DFT results

| compound | space group | system | method | displacement u_⊥ from the bulk lattice site (normal to the vicinal plane, positive outwards) [Å] | average change from bulk in the lengths of bonds to neighboring atoms [%] | ε_d − E_F (occupied states only) [eV] |
|---|---|---|---|---|---|---|
| NiSi2 | - | loosely packed step along the [11-2] direction on the (111) facet, fluorite-type, no reconstruction, one-trilayer-high step from the (375) vicinal surface, 9.5 Å wide terraces with full Si-Ni-Si termination, edge termination ranked third in stability by PBEsol at the midpoint of the chemical potential range, minimum coordination number 4 (on Ni), Si-deficient by 1 atom per period with respect to the crystal and its terraces, at the Ni site with coordination number 6 within 2.80 Å | GGA-PBEsol | -0.14 | -1.8 | -2.89 |
| NiAl | No. 221 | kink in the [1-11]-directed step bounding the (110) terrace, non-reconstructed vicinal (6 5 -2), kinks 8.3 Å apart, terraces 7.7 Å wide, Al-poor kink (ΔN_Al = −0.5 vs. crystal plus terraces), Ni site with CN = 13 (cutoff 2.98 Å) | GGA-PBEsol | 0.08 | 0.2 | -2.09 |